Computed values

At the r2SCAN+D3(BJ) level, monoclinic HfSnPt2S8 (space group Cm) shows an a-axis lattice constant of 23.41 angstrom, a b-axis lattice constant of 3.592 angstrom and a unit cell dimension c of 6.104 angstrom.
At the PET-OMat-S (machine-learned potential) level, monoclinic ordered HfTe0.25Se0.75 (space group C2) shows a bulk modulus of 125 GPa.
At the DFT-LDA level, orthorhombic Zr2MoSi6(001) surface (space group C222) (20.0 Å film) (remark: doubtful: it includes the strain energy of another functional's geometry) shows a surface energy σ of 2.01 J m⁻².
According to GGA-PBEsol, trigonal MgRh3In2 (space group P-3m1) (remark: without LO-TO splitting) has a highest Γ-point phonon frequency of 281 1/cm.
According to DFT-LDA, orthorhombic Pb2SnS3(001) surface (space group Immm) (12.4 Å film) has a conduction band minimum below the vacuum level of 3.55 eV.
According to r2SCAN0, trigonal Sn5Ge7 (space group P3m1) has a calculated E_LUMO − E_HOMO of 0.169 eV.
According to HSE06+D3, trigonal La2SnI2 (space group P-3m1) has an a-axis lattice constant of 4.625 angstrom, a unit cell dimension c of 11.07 angstrom, a density of 5.267 g/cm3, an average nearest-neighbour interatomic distance of 3.253 angstrom and an average interlayer spacing of 11.07 angstrom.
According to DFT-LDA, a sheet of Bi3SbS2Te4 (space group Pm) (1 layer) (remark: doubtful) has a VBM depth below vacuum of 5.31 eV.
According to HSE, tetragonal Y3ScAg2(110) surface (space group P4/mmm) (5.0 Å film) (remark: doubtful: it includes the strain energy of another functional's geometry) has a surface energy σ of 0.94 J m⁻².
According to HISS, the (10-10) surface of NbCu2 (space group P6/mmm) (11.0 Å film) has an electronic density of states near the Fermi level (within about 0.2 eV) of 0.382 states/eV per atom.
According to PBEsol+D3, Ba_{Sr} in α-SrCN2 (1 in 8) (remark: doubtful: it includes the strain energy of another functional's geometry) has an energy of substitution of 0.25 eV.
At the GGA-PBEsol level, monoclinic LaSeS (space group Cm) shows a ΔH_f of -1.76 eV/atom.